SCAN run on Ti-Pd-Au compound TiPdAu (I4mm) finished: volume = 15.7 Å³ per atom